Simulation summary

compound, symmetry, case, method, remark, result
Ge(111) surface with each topmost Ge atom bonded to one H atom, -, "etch step (*Ge)SiH2Cl + HF(g) + H2O(g) → *GeH + H2O(g) + SiH2ClF(g) (HF breaking the last Si-Ge back bond, with H2O as the proton's relay), simulation cell of 1.25 nm²", transition-state theory on HSE06-D3(BJ)//r2SCAN+rVV10 with a CCSD(T) cluster correction, r2SCAN+rVV10 missed its lab check on barriers, log10 of the rate constant in s⁻¹ for passage from the adsorbed state through the TS at 25 °C -8.8; log10 of the rate constant in s⁻¹ for passage from the adsorbed state through the TS at 250 °C -1.1; log10 of the rate constant in s⁻¹ for passage from the adsorbed state through the TS at 600 °C 2.9
Si–Si bond cleavage in the SiGe cluster model SiF3-Si(SiH3)2GeH3 by F⁻ in aqueous solution, -, "with 3 extra explicit water molecules and 1 M etchant, via an associative route", PBE0-D3(BJ)/SMD//B3LYP-D4, "this method missed its lab check; no saddle was found, so a constrained structure stands in for it", "first transition-state free energy referenced to the reactants at infinite separation (silicon–fluorine bond formation, 25 °C) 35.5 kJ mol⁻¹"
reaction ZrF4(g) + SiH2Cl2(g) → Zr(SiHCl2)F3(g) + HF(g), -, -, ωB97M-V//ωB97X-D3(BJ), -, Eckart tunnelling factor κ at 100 °C for the highest TS 1; Eckart tunnelling factor κ at 200 °C for the highest TS 1; Eckart tunnelling factor κ at 300 °C for the highest TS 1; Eckart tunnelling factor κ at 400 °C for the highest TS 1
hafnium silicate, I4_1/amd, "Zn-on-Hf substitution (Zn_Hf), total magnetic moment 2 μB for q = +2 and 1 μB for q = +1", HISS, the same atoms are lower as another defect; such values missed their lab check, "effective mode energy in charge state +2, one-dimensional +2/+1 configuration coordinate 30 meV; E_rel (q = +1, from the q = +2 geometry) 1.66 eV; electron–phonon coupling strength (Huang–Rhys factor) in charge state +1, from the geometry of charge state +2 43; effective mode energy in charge state +1, one-dimensional +2/+1 configuration coordinate 34 meV; spectral width of the emission at T = 0 K (e⁻ capture, initial q = +2) 0.63 eV"
(101) surface of α-cristobalite SiO2 with 4.9 Q³ silanols/nm², -, "those unreacted O-H bonds that were held in place (3 per cell) around the step O-H* + HfBr4 → O-HfBr3* + HBr, in-plane cell area of 1.6 nm²", finite-field PBEsol, not checked against measurements; each bond is taken as a local mode, "ΣI_IR of their stretches (before the step, E ∥ surface normal) 23 km/mol"
wurtzite AlN, P63mc, "interstitial Ni, charge +2, 2 unpaired electrons", PBEsol (partly with r2SCAN force constants) + T-matrix, not checked against measurements; the defect's scattering is probably a little low; a charged defect's resonance can depend on the cell's size; leaves out scattering by the defect's spin or reorientation, "lowest resonance frequency in phonon scattering from the phase shifts, including broad resonances 5.0 THz"
surface step Co(CH2CHCH2)(CO)3(ads) → Co(CO)3(ads) + CH2CHCH2(ads) on Co/Si-terminated CoSi(100) with a preadsorbed H coverage of 15.4 nm⁻², -, in-plane cell area 1.56 nm², r2SCAN+rVV10//rev-vdW-DF2, the same calculation in rev-vdW-DF2 missed its lab check on clean surfaces' barriers; DFT didn't follow the whole path; the slab's lower magnetic state isn't used, "apparent activation barrier, referenced to the gas-phase reactant -0.25 eV; transition-state energy relative to that on the clean surface, both referenced to the gas phase 0.75 eV"
4H-SiC, P63mc, "C on Si's site next to F on C's site, 4H polytype, charge +2, spin 1/2, on the hexagonal site of Si and the quasi-cubic site of C, about Cs symmetry, nucleus: Si with 4 C at 1.89 to 1.97 Å, 3.16 Å from the atom with the most spin", r2SCAN on HSE06 geometries, the isotropic part lacks core polarization, isotropic ²⁹Si hyperfine parameter A_iso -128 MHz; anisotropic part b of the silicon-29 hyperfine interaction (where A∥ = a + 2b) -5.17 MHz
Cs single atom on a free-standing 1H-WSe2 monolayer with a single O-for-Se substitution in the top Se layer, -, "adsorption minimum, atom coming from beneath the sheet", r2SCAN+rVV10, -, net Bader charge of Cs 0.90 e; minimum Cs–Se distance 3.49 Å
bare W(110), -, "ordered monolayer of the carboxylic acid C11H5F17O2 (R-COOH → RCOO* + ½ H2, R = 1H,1H,2H,2H-perfluorodecyl), 2.83 molecules per nm², 1 per cell", r2SCAN+rVV10 on rev-vdW-DF2 geometries, "not checked against measurements; a carboxylate has bent over, and binds through its carbon too", reaction energy per molecule relative to the uncoated surface and gas-phase molecules (negative = favorable) -3.09 eV
ditantalum nitride, P-31m, "B in an interstitial position (B_i), other low-energy B position, neighbour shell 6 Ta/1 N, with host N displaced from ideal sites, 2.09 Å from the nearest ideal Ta site", DFT-r2SCAN, -, minimum B-Ta distance 2.16 Å; minimum B-N distance 2.68 Å; B displacement from the center of the nearest N vacancy 2.4 Å
uncoated NiAl(110) substrate, -, "ordered monolayer of the thiol C11H22S (R-SH → RS* + ½ H2, R = undec-10-enyl), areal density 3.46 nm⁻², 2-molecule supercell", rev-vdW-DF2, not checked against measurements, "reaction energy per molecule relative to the uncoated surface and gas-phase molecules (negative = favorable) -1.97 eV; ΔE_rxn per unit area (vs uncoated surface + gas, negative if exothermic) -6.8 eV/nm²; Φ_bare 4.92 eV"
"acidic Nb–O hydrolysis (cluster: NbO(OH)2-ONbO(OH)2, model for: Nb2O5, etchant: aq. H3O⁺)", -, "3 extra explicit H2O, [etchant] = 1 M, hydrolysis pathway", LC-ωPBE-D3(BJ)/SMD//B3LYP-D4, "this method missed its lab check; the metal has fewer neighbors than in many solids, so may react far more easily than its film; the metal may hold too few waters; ωB97M-V's barriers on metals are below measured ones; forms with a further bridge, which can be much lower, were left out", "ΔG‡ at 25 °C (maximum rise in G from the reactants or any prior minimum) 27.2 kJ mol⁻¹; log₁₀(k_TST/s⁻¹) per bond (25 °C, [etchant] = 1 M) 8.0"
HZO, P2_1, "Ca-on-Zr substitution (Ca_Zr), alloy with an ordered atomic arrangement", r2SCAN with HSE06 band edges + a polaron self-interaction correction, a charge may not be stable; the host's gap may be too narrow; the carriers probably lie mostly on the host's atoms, E(1-/2-) - E_VBM 1.04 eV; E_CBM - E(1-/2-) 4.66 eV
"GaN(10-10) whose top Ga and N atoms carry one OH and one H respectively, after F has displaced 1.0 OH per nm²", -, "reaction OH(surface) + HF(g) → F(surface) + H2O(g), surface area of 0.99 nm² per cell", HSE06//r2SCAN+rVV10, not checked against measurements, average reaction energy from zero to this coverage -0.28 eV
2H-MoSe2 (P63/mmc) with Ti on 4.17% of the Mo sites (6.7×10²⁰ cm⁻³), -, "bulk layered crystal, periodic array of neutral dopants, at the undoped r2SCAN+rVV10 lattice, no spin-orbit coupling", TASK on r2SCAN+rVV10 geometries, not checked against measurements, calculated energy gap of the pure host crystal 1.223 eV